According to r2SCAN, a (110) film of FeCoZn (about 10 Å thick) has an E_vac − EF of 4.94 eV. According to HSE06, MnCo₂Ga₈(110) surface (Cmmm) (film 6.4 angstroms in thickness) (remark: doubtful) has an E_vac − EF of 3.97 eV. According to HSE06, a neutral vacant antimony site (6-fold site) in a sheet of ScBiSb₂Se₆ (simulation box of 20 atoms) (remark: doubtful) has an E_vac − EF of 6.20 eV. According to HSE06, the (110) surface of MnPt4Ni5 (P4/m) (8.4 Å film) has an E_vac − EF of 4.50 eV.